Simulation summary

α-cristobalite SiO2(101) with 4.9 single silanols per nm², reaction O-SiH3* + H → O-SiH2* + H2 (hydrogen abstraction by a radical; following O-H* + SiH3(NiPr2) → O-SiH3* + HNiPr2; the grafted Si is bonded to one O of the surface), 1.63 nm² cell; transition-state theory on RPBE//r²SCAN+rVV10 (remark: not checked against measurements); base-10 logarithm of the forward reaction rate (s⁻¹ per vacant site) for the gaseous reactant at 1 Torr and 100 °C 4.3; base-10 logarithm of the forward reaction rate (s⁻¹ per vacant site) for the gaseous reactant at 1 Torr and 200 °C 4.5; base-10 logarithm of the forward reaction rate (s⁻¹ per vacant site) for the gaseous reactant at 1 Torr and 300 °C 4.7; base-10 logarithm of the forward reaction rate (s⁻¹ per vacant site) for the gaseous reactant at 1 Torr and 400 °C 4.8
H-terminated 4H-SiC(000-1), reaction SiH4(g) + H* → SiH3* + H2(g) (exchange with a surface group; the molecule's Si atom gives one of its own H atoms to the leaving group, and takes the surface's) at a surface C atom, cell area 0.98 nm²; transition-state theory on r²SCAN+rVV10 (remark: not checked against measurements; a higher saddle may lie on the way; an unconfirmed saddle); base-10 logarithm of the forward reaction rate (s⁻¹ per vacant site) for the gaseous reactant at 1 Torr and 1100 °C -1.3; base-10 logarithm of the forward reaction rate (s⁻¹ per vacant site) for the gaseous reactant at 1 Torr and 1350 °C 0.4; base-10 logarithm of the forward reaction rate (s⁻¹ per vacant site) for the gaseous reactant at 1 Torr and 1600 °C 1.6
Si(100)(2×1) with two Br atoms per dimer (one on each Si), etch step (*Si)2(*SiBr)SiBr + H2O(g) → (*Si)2SiBr(OH) + *SiHBr (H2O breaking the Si-Si dimer bond), cell area 1.18 nm²; transition-state theory on RPBE//r²SCAN+rVV10 (remark: r2SCAN+rVV10 missed its lab check on barriers); base-10 logarithm of the reaction rate in s⁻¹ per unoccupied site, starting from the gaseous reactant at 1 Torr and 25 °C -36.4; base-10 logarithm of the reaction rate in s⁻¹ per unoccupied site, starting from the gaseous reactant at 1 Torr and 250 °C -19.9; base-10 logarithm of the reaction rate in s⁻¹ per unoccupied site, starting from the gaseous reactant at 1 Torr and 600 °C -11.0
clean Si0.75Ge0.25(001)-2×1, strained to the lattice of Si (−1.0%), reaction GeH4(g) → GeH3* + H* (dissociative adsorption) at the two atoms of one dimer (bare Ge and bare Ge), 2.36 nm² cell; transition-state theory on rev-vdW-DF2//r²SCAN+rVV10 (remark: r2SCAN+rVV10 missed its lab check on barriers; one random arrangement of the alloy); log₁₀ of the rate of crossing the barrier from the gas, per free site, in s⁻¹, at p = 1 Torr and T = 400 °C 0.1; log₁₀ of the rate of crossing the barrier from the gas, per free site, in s⁻¹, at p = 1 Torr and T = 600 °C 0.9; log₁₀ of the rate of crossing the barrier from the gas, per free site, in s⁻¹, at p = 1 Torr and T = 800 °C 1.4; log₁₀ of the rate of crossing the barrier from the gas, per free site, in s⁻¹, at p = 1 Torr and T = 1000 °C 1.8; log10 of the rate constant in s⁻¹ from the adsorbed state at 400 °C 7.3; log10 of the rate constant in s⁻¹ from the adsorbed state at 600 °C 8.5
unpassivated, adsorbate-free Ge(001) surface, 2×1, reaction SiH4(g) → SiH3* + H* (dissociative adsorption) at the two atoms of one dimer (bare Ge and bare Ge), 2.56 nm² supercell; transition-state theory on HSE06-D3(BJ)//r²SCAN+rVV10 (remark: r2SCAN+rVV10 missed its lab check on barriers); log₁₀ of the rate of crossing the barrier from the gas, per free site, in s⁻¹, at p = 1 Torr and T = 300 °C 1.1; log₁₀ of the rate of crossing the barrier from the gas, per free site, in s⁻¹, at p = 1 Torr and T = 400 °C 1.4; log₁₀ of the rate of crossing the barrier from the gas, per free site, in s⁻¹, at p = 1 Torr and T = 500 °C 1.7; log10 of the rate constant in s⁻¹ from the adsorbed state at 300 °C 6.6; log10 of the rate constant in s⁻¹ from the adsorbed state at 400 °C 7.4; log10 of the rate constant in s⁻¹ from the adsorbed state at 500 °C 8.0
NH2/NH-terminated β-Si3N4(0001) (6.0 NH2/nm², 6.0 NH/nm²), etch step (*N)2(*NH)SiF + HF(g) → (*N)2SiF2···*NH2 (HF adding across the Si-N back bond (to *NH); biaxially strained by -2%), cell area 1.44 nm²; transition-state theory on r²SCAN+rVV10 (remark: this method missed its lab check on barriers; a lower path may exist); base-10 logarithm of the reaction rate in s⁻¹ per unoccupied site, starting from the gaseous reactant at 1 Torr and 25 °C -10.0; base-10 logarithm of the reaction rate in s⁻¹ per unoccupied site, starting from the gaseous reactant at 1 Torr and 250 °C -4.7; base-10 logarithm of the reaction rate in s⁻¹ per unoccupied site, starting from the gaseous reactant at 1 Torr and 600 °C -1.9; log10 of the rate constant in s⁻¹ for reaction from the adsorbed state at 25 °C -8.5; log10 of the rate constant in s⁻¹ for reaction from the adsorbed state at 250 °C 0.2; log10 of the rate constant in s⁻¹ for reaction from the adsorbed state at 600 °C 4.7
bare (-111) surface of monoclinic ZrO2, etch step CCl4(g) → CCl3 (near the surface, with no covalent bond to it) + Cl (on 1 Zr), where the CCl3 is held as a cation (CCl4 breaking its C-Cl bond), 1.33 nm² supercell; transition-state theory on HSE06-D3(BJ)//r²SCAN+rVV10 (remark: not checked against measurements); log10 of the rate per vacant site in s⁻¹ for barrier crossing from the gas phase, 1 Torr and 250 °C -3.0; log10 of the rate per vacant site in s⁻¹ for barrier crossing from the gas phase, 1 Torr and 600 °C -1.0; log10 of the rate constant (s⁻¹) from the adsorbed state at 25 °C -9.2; log10 of the rate constant (s⁻¹) from the adsorbed state at 250 °C 0.3; log10 of the rate constant (s⁻¹) from the adsorbed state at 600 °C 5.3
hydrogen-passivated (2×1) reconstruction of the silicon (001) surface, outside the reaction site, reaction SiH2Cl2(g) → SiH2Cl* + Cl* (dissociative adsorption) at neighbouring atoms of two dimers in one row (bare Ge and bare Ge), 2.36 nm² supercell; transition-state theory on r²SCAN+rVV10 (remark: this method missed its lab check on barriers; a barrierless path may exist); log₁₀ of the rate of crossing the barrier from the gas, per free site, in s⁻¹, at p = 1 Torr and T = 400 °C 2.4; log₁₀ of the rate of crossing the barrier from the gas, per free site, in s⁻¹, at p = 1 Torr and T = 600 °C 2.2; log₁₀ of the rate of crossing the barrier from the gas, per free site, in s⁻¹, at p = 1 Torr and T = 800 °C 2.1; log₁₀ of the rate of crossing the barrier from the gas, per free site, in s⁻¹, at p = 1 Torr and T = 1000 °C 2.1; log10 of the rate constant in s⁻¹ from the adsorbed state at 400 °C 10.5; log10 of the rate constant in s⁻¹ from the adsorbed state at 600 °C 10.8